Simulation summary

formula & case & functional & remark & shortest Cu–O bond length, q = +4 [Å] & distance of the Cu atom from the lattice site, charge +4 [Å] & shortest Cu–O bond length, q = +3 [Å] & distance of the Cu atom from the lattice site, charge +3 [Å] \\
\hline
ferroelectric orthorhombic HfO2 & Cu_Hf center & DD-RSH-CAM & this charge state isn't settled & 1.77 & 1.08 & 1.85 & 0.97 \\